Task: estimate the DFT-r2SCAN result for an O atom (bonded to 1 In, 1 Ga and 2 Zn; 3.98 Å from the defect) at interstitial H (charge -1; as a hydroxyl; nearest metals Ga at 2.6 Å, Zn at 2.6 Å, Ga at 2.7 Å, Zn at 2.7 Å and In at 3.0 Å) in amorphous InGaZnO$_{4}$ generated with a cooling rate of 270 K/ps (remark: not checked against measurements; a learned potential made the glass; it may ionize in a larger cell; metals trap two of the electrons, and in HSE06 such forms are almost never as stable as charge +1; includes a lasting rearrangement of the glass; without the cell's charged background, about 0.2 eV higher per unit of positive charge; with the core hole its sign may differ).
Answer: initial-state chemical shift of the O 1s binding energy from its mean in the defect-free film 0.91 eV and initial-state O 1s core-level binding energy shift relative to the same atom in the defect-free structure 0.55 eV